Computed values

| Compound | Symmetry | Case | Theory | Density of states within about 0.2 eV of the Fermi energy [states/eV per atom] |
|---|---|---|---|---|
| intermetallic Hf₂NiCu | Amm2 | (010) surface plane, slab thickness = 8.1 Å | DFT-PBEsol | 0.984 |
| intermetallic NiCu₄ | C2/m | (001) surface plane, slab thickness = 16.3 Å | DFT-PBE | 0.484 |